Computed values

| Compound | Symmetry | System | Theory | Remark | Formation energy per atom [eV per atom] | experiment |
|---|---|---|---|---|---|---|
| TaNb3C3 | R3m | - | optB86b-vdW | - | -0.63 | - |
| TaTiB4 | Pmmm | 1 + 1 superlattice | AM05+SOC | doubtful: it includes the strain energy of another functional's geometry | -0.96 | - |
| orthorhombic TlCu2Bi | Pmmn | - | r²SCAN+SOC | doubtful: it includes the strain energy of another functional's geometry | 0.19 | - |
| hexagonal RuIr | P-6m2 | - | OFR2 | - | -0.03 | - |
| trigonal Ga5AlN6 | P3m1 | - | DFT-LDA | - | -0.96 | - |
| B3 magnesium monosulfide | - | - | SCAN+rVV10 | - | -1.69 | MgS (Fm-3m): formation enthalpy = -84.39 kcal/mol (298 K) |
| orthorhombic K2PtP2 | Cmcm | - | r²SCAN | - | -0.66 | - |
| tetragonal Rh2AgZn3 | P4/mmm | - | SevenNet-l3i5 (machine-learned potential) | - | -0.35 | - |